Computed values

| crystal | space group | functional | density [g/cm³] | mean distance to the nearest neighbour [Å] | lattice constant a [Å] | lattice constant c [Å] | mean distance from the Si site to its 6 nearest neighbours [Å] |
|---|---|---|---|---|---|---|---|
| ZnSiCl6 | R-3 | PBE | 2.950 | 2.278 | 6.076 | 16.17 | 2.243 |